Calculated properties

Formula & Symmetry & Method & Mass per unit volume [g/cc] & Energy relative to competing phases [meV/atom] & Energy of cohesion [eV per atom] & N(E$_F$) [per eV per atom] \\
\hline
Ti5VIr6 & Immm & r2SCAN & 13.56 & -18 & 6.82 & 0.42 \\